Compound	Case	Functional	Remark	Solution energy (taking up bixbyite Sc2O3 and giving off monoclinic HfO2) [eV per Sc]
polar o-phase (Pca21) HfO2 (001) film with 6 layers of metal ions and vacuum on both sides	P along [001], 1×2 supercell, 2 each of OH⁻ on the (+) polar surface and H⁺ on the (−) polar surface, Hf-site doping with 2 Sc plus 1 O vacancy per 52 Å² supercell, Sc in cation layer 1 counted from the (+) surface	LDA on r²SCAN+rVV10 geometries	not checked against measurements	0.094